BEEF-vdW on rescaled rev-vdW-DF2 geometries run on layer of atomic H on the stepped Mo(321) surface, H coverage of 14.4 atoms/nm² (remark: the same calculation in rev-vdW-DF2 missed its lab check on pure metals) finished: mean adsorption energy per H atom (H taken from gaseous ½ H2, negative if exothermic) = -0.51 eV